Calculated properties

Formula, Method, Remark, Harmonic heat capacity (500 K) [J/(g K)], Harmonic heat capacity (600 K) [J/(g K)]
amorphous La61Si22Al11Zr6 oxide, r2SCAN+rVV10, a learned potential made the glass, 0.465, 0.480
a-Ge38Te29Se27Sb6, r2SCAN+rVV10, a learned potential made the glass, 0.264, 0.265